Simulation summary

| crystal | system | theory | remark | rising-edge energy at 0.25 Mb in the O K-edge absorption spectrum [eV] | spectral centroid Ec of the oxygen K-edge absorption in the range 528 to 548 eV [eV] | O K-edge XAS peak position (1st of 3 peaks) [eV] | hν at the 2nd of 3 O K-edge absorption maxima [eV] | position of the 3rd of 3 oxygen K-edge X-ray absorption peaks [eV] |
|---|---|---|---|---|---|---|---|---|
| amorphous InGaZnO4 | O atom (neighbours Ga at 1.88 Å (which has 4 O), Ga at 2.01 Å (5 O), Zn at 2.08 Å (5 O), In at 2.19 Å (6 O)), defect-free, quenched sample 6, 1 eV broadening, energy scale calibrated to ZnO's measured peak | r2SCAN with half a core hole | such values missed their lab check; a learned potential made the glass | 532.43 | 539.27 | 535.5 | 539.7 | 543.8 |